crystal  symmetry  case  theory  result
orthorhombic Li3RhO4  Cmmm  +2% isotropic strain within the (010) plane  PET-OMat-S (machine-learned potential)  highest zone-centre vibration of the computed cell 627.3 cm⁻¹; energy relative to the unstrained cell 3.513 meV/atom; mean in-plane stress, positive in tension 2.939 GPa
monoclinic Li4Ba2Ca2SbAs3  Cm  -  DFT-HSE06  highest zone-centre vibration of the computed cell 413.4 cm⁻¹; energy of mixing from Li2BaCaAs2 and Li2BaCaSb2 in the P-3m1 structure 11.06 meV/atom
zinc-blende gallium mononitride  F-43m  -  DFT-r2SCAN  highest zone-centre vibration of the computed cell 688.1 cm⁻¹
Li2MgCl4  Cmmm  -  DFT-HSE06  highest zone-centre vibration of the computed cell 380.1 cm⁻¹
rhombohedral thorium nitride chloride  R-3m  -  DFT-PBEsol  highest zone-centre vibration of the computed cell 594.1 cm⁻¹
tetragonal SiGeC2  P-4m2  -  DFT-r2SCAN  highest zone-centre vibration of the computed cell 807.0 cm⁻¹; energy of mixing from SiC and GeC in the F-43m structure 7.457 meV/atom
Cs3La3Te5S  Cm  -  DFT-r2SCAN  highest zone-centre vibration of the computed cell 186.0 cm⁻¹; energy of mixing from CsLaTe2 and CsLaS2 in the R3m structure 10.27 meV/atom
monoclinic BaSrLaNbO6  Cm  -  r2SCAN+D3(BJ)-ATM  highest zone-centre vibration of the computed cell 763.9 cm⁻¹